DFT results

With HSE06 on r²SCAN geometries, we obtain for an O atom (bonded to 2 In and 2 Zn; 3.08 Å from the defect) at interstitial H (charge -1; as a hydroxyl; nearest metals Ga at 2.2 Å, Zn at 2.3 Å, Ga at 2.7 Å, Ga at 2.7 Å and In at 3.0 Å) in a-InGaZnO4 (remark: such values missed their lab check; a learned potential made the glass; metals trap two of the electrons, and in HSE06 such forms are almost never as stable as charge +1) an oxygen-17 quadrupolar coupling C_Q of 1.99 MHz.